At the harmonic transition-state theory on RPBE//rev-vdW-DF2 level, the reaction Al(N(CH3)2)3* → Al(N(CH3)2)2* + N(CH3)2* on Al/Ni-terminated NiAl(110) precovered with 2.4 acac per nm² (1.64 nm² cell, acac: acetylacetonate) (remark: may be too fast, as any rise to the separated fragments isn't counted; the reactant is unbound in this method, so this means little) shows a log10 k_fwd (s⁻¹) at 200 °C of 5.1, a log10 k_fwd (s⁻¹) at 300 °C of 6.5 and a log10 k_fwd (s⁻¹) at 400 °C of 7.4.
According to DFT-PBEsol, o-HfO2 (Pca2_1) anion-doped with S on 6.25% of the anion sublattice (fully relaxed Hf32O60S4 supercell) (remark: not checked against measurements) has a computed Eg (counting any defect levels) of 2.70 eV.
According to harmonic transition-state theory on optB88-vdW//rev-vdW-DF2, the reaction Ru(EtCp)(dmpd)* → Ru(EtCp)* + dmpd* on Ru(10-15) precovered with 1.2 dmpd per nm² (1.69 nm² cell, dmpd: 2,4-dimethylpentadienyl) (remark: the same calculation in rev-vdW-DF2 missed its lab check on clean surfaces' barriers; may be too fast, as any rise to the separated fragments isn't counted) has a log10 k_fwd (s⁻¹) at 200 °C of 11.6, a log10 k_fwd (s⁻¹) at 300 °C of 11.8, a log10 k_fwd (s⁻¹) at 400 °C of 12.0 and a log10(sr) at 300 °C, with sr the reactive sticking coefficient without blocking by the layer of 0.0.
According to B3LYP-D4/C-PCM with no outer waters, [Ni(NH3)(H2O)5]³⁺(aq) (octahedral, S = 1/2) has an O–H bond length of the H with the most positive partial charge of 0.977 angstrom, a zero-point vibrational energy of 443.8 kJ mol⁻¹ and a nickel coordination number (CN) of 6.
According to r2SCAN with a full core hole, an O atom (of a hydroxyl; neighbours In at 2.11 Å (which has 5 O), In at 2.28 Å (6 O); H at 0.994 Å; 0.99 Å from the defect) at interstitial H (charge +1; as a hydroxyl; nearest metals Zn at 2.5 Å, In at 2.6 Å, In at 2.6 Å, Zn at 2.7 Å and In at 2.8 Å) in a-InZnO (In:Zn = 2:1) (broadening width 1 eV, energies corrected to reproduce the experimental peak in ZnO) (remark: not checked against measurements; a learned potential made the glass) has an O K-edge absorption cross section at the 1st of 2 peaks of 0.63 Mb and an O K-edge absorption cross section at the 2nd of 2 peaks of 1.67 Mb.
At the RPBE-D3//r2SCAN+rVV10 level, Ti(NMe2)4 adsorbed on fluorinated bixbyite In2O3(111), with 3.4 bridging F per nm² (intact molecule, surface coverage 0.56 nm^-2) (remark: not checked against measurements; a bond of the surface opens) shows an adsorption energy, negative when adsorption is favourable of -1.98 eV.
According to DD-PBE0 on HSE06 geometries, Cu on Zn's site next to a vacancy of O in wurtzite ZnO [P63mc] (charge 0, spin 1/2, about Cs symmetry, nucleus: O with 4 Zn at 1.97 to 2.01 Å, 3.12 Å from the atom with the most spin) (remark: this charge is never the stable one; the sign means little, as η is near 1) has a CQ(¹⁷O) of -0.81 MHz.
At the RPBE//r2SCAN+rVV10 level, hexagonal La2O3(0001) + 3.3 HBr/nm² (adsorbed on the bare surface) (A = 1.20 nm² per surface cell) (remark: a rebuilt layer, which a real surface needn't reach) shows a vacuum potential energy step change from the unmodified surface, relative to the deep-slab potential of 0.86 eV.
According to DFT-r2SCAN, an O atom (bonded to 1 In and 2 Ga; 3.58 Å from the defect) at an O vacancy holding one H (charge -1; as H on metal; the missing O was bonded to 1 In and 2 Ga; nearest metals In at 1.8 Å, Ga at 1.8 Å, Ga at 2.4 Å, Zn at 2.8 Å and In at 2.9 Å) in amorphous In-Ga-Zn-O (In:Ga:Zn = 2:3:1) (remark: such values missed their lab check; a learned potential made the glass; metals trap two of the electrons, and in HSE06 such forms are almost never as stable as charge +1) has a ¹⁷O QCC (C_Q) of 4.58 MHz and an electric-field-gradient (EFG) asymmetry η of 0.19.
At the LDA on PBEsol geometries level, Ru54Mo36N10 as a non-crystalline solid (from a melt-quench simulation) (remark: a learned potential made the glass) shows a total DOS per atom at the Fermi energy of 0.81 states/(eV atom).
According to DFT-PBEsol, HfO2:(La,V) in the polar Pca2₁ phase, on 9.38% and 9.38% of cation sites respectively (0 GPa, Hf26La3V3O64 quasirandom supercell, single configuration, single domain, 1-axis on the long axis, 3-axis on the polarization vector as defined from cubic fluorite) (remark: not checked against measurements; the polar phase is strongly distorted) has an elastic stiffness C44 of 62 GPa, an elastic stiffness C55 of 30 GPa and an elastic stiffness C66 of 65 GPa.
At the ωB97M-V//ωB97X-D3(BJ) level, the gas-phase reaction HfF4 + HBr → HfBrF3 + HF (remark: this method missed its lab check on transition metals' reaction enthalpies) shows a heat of reaction ΔH at 298 K of 25.6 kJ mol⁻¹, a ΔrG(100 °C, 1 bar) of 22.7 kJ mol⁻¹, a ΔrG(200 °C, 1 bar) of 22.1 kJ mol⁻¹, a ΔrG(300 °C, 1 bar) of 21.6 kJ mol⁻¹ and a ΔrG(400 °C, 1 bar) of 21.0 kJ mol⁻¹.
At the r2SCAN ΔSCF level, a Zn atom (neighbours O at 1.95, 1.98 and 2.04 Å; H at 1.67 Å; nearest metal Zn at 2.71 Å; 1.67 Å from the defect) at an O vacancy holding one H (charge -1; as H on metal; the missing O was bonded to 4 Zn; nearest metals Zn at 1.6 Å, Zn at 1.6 Å, Zn at 1.8 Å, Zn at 2.1 Å and Zn at 3.3 Å) in amorphous In-Zn oxide (In:Zn = 1:2) (remark: not checked against measurements; a learned potential made the glass; it may ionize in a larger cell; metals trap two of the electrons, and in HSE06 such forms are almost never as stable as charge +1; without the cell's charged background, about 0.2 eV higher per unit of positive charge) shows a Zn 2p chemical shift in binding energy, referenced to the average of all Zn sites in the defect-free film of 0.05 eV.
At the r2SCAN with semicore states level, an O atom (bonded to 1 In and 3 Zn at 1.97 to 2.13 Å) in a-InZnO (In:Zn = 1:3) (defect-free quenched configuration #6) (remark: such values missed their lab check; a learned potential made the glass) shows a ¹⁷O QCC (C_Q) of 2.09 MHz.
According to DFT-r2SCAN, an O atom (neighbours Zn at 1.94 Å (which has 4 O), In at 2.13 Å (5 O), In at 2.24 Å (5 O), In at 2.24 Å (6 O)) in a-InZnO (In:Zn = 1:1) (defect-free quenched configuration #6) (remark: not checked against measurements; a learned potential made the glass) has an initial-state chemical shift of the O 1s binding energy from its mean in the defect-free film of 0.40 eV.
At the DFT (LDA) level, wz-AlN:Sr,Ge with 4.17% Sr and 4.17% Ge as percentages of all cation sites (unstressed, one Al44Sr2Ge2N48 SQS, uniform polarity inversion across the flat-layer hexagonal state) (remark: the same calculation in r2SCAN+rVV10 missed its lab check; real films switch at far lower fields) shows an Ec,int from the path's maximum slope, forward direction of 31.0 MV/cm and an intrinsic coercive field from max. dE/dP along the path, backward switching of 31.6 MV/cm.
According to ωB97M-V/SMD//B3LYP-D4, cleavage of the Si-O bond in Si(C6H5)(OH)2-OSiH3 by aqueous HF2⁻, a cluster model for low-k dielectrics and silane monolayers (3 additional explicit H₂O, etchant at 1 mol L⁻¹, associative reaction path) (remark: this method missed its lab check) has an electronic energy of the entrance-channel complex relative to the separated-reactant asymptote of -53.7 kJ mol⁻¹, an electronic energy of TS1 (Si–F bond formation) relative to the isolated reactants of -19.3 kJ mol⁻¹, an electronic energy of formation of the first intermediate (adduct) from the isolated reactants of -46.2 kJ mol⁻¹, an electronic energy change from the isolated reactants to transition state 2 (hydrogen transfer) of -40.5 kJ mol⁻¹, an electronic energy of the second intermediate (adduct) relative to the isolated reactants of -39.7 kJ mol⁻¹ and a third-step (Si–O bond scission) transition-state electronic energy relative to the reactants at infinite separation of -36.0 kJ mol⁻¹.
According to r2SCAN-D4//ωB97X-D3(BJ), gaseous Cr(CO)4(CNMe) (name: tetracarbonyl(methyl isocyanide)chromium) (remark: not checked against measurements; the double hybrid and the other functionals disagree; a ground state's spin is unsure; this method's vertical and adiabatic electronic energies are in an impossible order, so at least one is poor) has an adiabatic ionisation potential (AIP) of 7.59 eV.
According to LAK on r2SCAN geometries, an O atom (bonded to 3 Ga; 2.72 Å from the defect) at interstitial H (charge +1; as a hydroxyl; nearest metals Ga at 2.4 Å, Ga at 2.5 Å, Ga at 2.6 Å, In at 2.8 Å and Ga at 2.8 Å) in amorphous In-Ga oxide (In:Ga = 1:5) (remark: such values missed their lab check; a learned potential made the glass) has a ¹⁷O QCC (C_Q) of 5.23 MHz.
At the r2SCAN on r2SCAN+rVV10 geometries level, an N atom (in H8NSi3; bonded to 3 Si) of reacted trisilylamine (split into FH8NSi3 (with F from the slab, with no bond to the surface) and H (on Si)) on Si(100)-(2×1):F with F–Si–Si–F dimers (θ = 0.85 nm⁻²) (remark: other products may be lower) shows a N Bader charge (ground state) of -2.31 e, a Q_Bader of N (final state, incl. core-hole charge) of -1.72 e and a ΔN_Bader of the adsorbate (core-hole state minus ground state, overestimates charge transfer) of 0.09.
According to DFT-PBEsol, a single W adatom on Al(111) with both in-plane lattice constants reduced by 3% (remark: the same calculation in r2SCAN+rVV10 missed its lab check on metal adatoms; the adatom is metastable, as it's lower once it enters or rearranges the surface) has an Ead, free-atom reference (negative for exothermic adsorption) of -5.129 eV.
According to CCSD(T) with a fixed core hole on r2SCAN+rVV10 geometries, an F atom (bonded to P; F-P 1.54 Å; one of 3 alike) of gaseous phosphorus pentafluoride (PF5) (molecule in vacuo) has a F 1s BE shift (reference: F attached to H in HF vapor) of 1.10 eV.
According to r2SCAN on HSE06 geometries, Ti on Hf's site next to interstitial H in HfZrO4 [Pc] (polar orthorhombic phase, Hf and Zr in alternate (001) planes, charge -3, spin 1, about C1 symmetry, nucleus: Hf with 7 O at 2.04 to 2.28 Å, 3.53 Å from the atom with the most spin) has a Voronoi atomic spin population ρ of 0.003 electrons.
According to HSE06 on r2SCAN geometries, an O atom (bonded to 1 In and 3 Zn; 3.32 Å from the defect) at an O vacancy holding two H (charge 0; as two H on metals; the missing O was bonded to 2 In and 2 Zn; nearest metals Zn at 2.1 Å, Zn at 2.1 Å, In at 2.2 Å, In at 2.8 Å and Zn at 3.2 Å) in a-InZnO (In:Zn = 1:5) (remark: such values missed their lab check; a learned potential made the glass) has a ¹⁷O QCC (C_Q) of 1.46 MHz.